compound	system	method	remark	result
reaction Rh(cod)* → Rh* + cod* on Rh(100)	cod: 1,5-cyclooctadiene	r²SCAN+rVV10//rev-vdW-DF2	the same calculation in rev-vdW-DF2 missed its lab check; the path may rise further; only an estimate, as no saddle converged	activation barrier from the adsorbed reactant 1.46 eV
the reaction NH3* → NH2* + H* on Ru(10-15) precovered with 2.4 Me-amd per nm²	1.69 nm² cell, Me-amd: N,N'-dimethylacetamidinate	optB88-vdW//rev-vdW-DF2	the same calculation in rev-vdW-DF2 missed its lab check on clean surfaces' barriers	activation barrier from the adsorbed reactant 1.19 eV; reverse activation barrier from the separately adsorbed products 1.56 eV
step Mo((CH3)3CN)2(N(CH3)2)2* ⟶ Mo((CH3)3CN)2(CH3NCH2)(N(CH3)2)* + H* over Mo(110) bearing 9.1 × 10¹⁴ CO cm⁻²	1.75 nm² cell	r²SCAN+rVV10//rev-vdW-DF2	the same calculation in rev-vdW-DF2 missed its lab check on clean surfaces' barriers	activation barrier from the adsorbed reactant 0.54 eV
dissociation of adsorbed H2O into adsorbed OH and H on Ir(111) at an EtCp precoverage of 1.9 nm⁻²	1.61 nm² cell	optB88-vdW//rev-vdW-DF2	the same calculation in rev-vdW-DF2 missed its lab check on clean surfaces' barriers	activation barrier from the adsorbed reactant 0.76 eV; reverse activation barrier from the separately adsorbed products 0.48 eV; energy of the transition state relative to the gas-phase reactant 0.22 eV